First-principles data

chalcostibite copper antimony disulphide, at T = 300 K / r2SCAN+rVV10 / frequency below which phonons contribute 50% of κ$_{L}$ in 100 nm grains 45 cm⁻¹ / frequency below which phonons contribute 90% of κ$_{L}$ in 100 nm grains 90 cm⁻¹